Calculated properties

SrCaCl2Br2 (space group P-1) by r²SCAN -> average distance between Ca and its 7 nearest neighbours 2.940 angstrom
CaAlSiO4F (space group C2/c) by r²SCAN -> average distance between Ca and its 7 nearest neighbours 2.404 angstrom
SrCaAl2Si2O8F2 (space group C2) by r²SCAN -> average distance between Ca and its 7 nearest neighbours 2.405 angstrom, average distance between Sr and its 7 nearest neighbours 2.500 angstrom
CaPbGa2O5 (space group Cm) by PBEsol -> average distance between Ca and its 7 nearest neighbours 2.480 angstrom, average distance between Pb and its 7 nearest neighbours 2.564 angstrom